Calculated properties

| Formula | Symmetry | Functional | Remark | Magnetization M [μB/atom] |
|---|---|---|---|---|
| Ca$_2$O$_6$PtRh | P2$_1$/m, monoclinic | r2SCAN | the magnetic order is undecided | 0.10 |
| AuCr$_2$Pt | Cmmm, orthorhombic | PBE | - | 0.00 |
| UO$_2$(OH)$_2$·H$_2$O | P2$_1$/m, monoclinic | r2SCAN+rVV10 | - | 0.00 |
| Cs2MgF4 | I4/mmm | r2SCAN0 | - | 0.00 |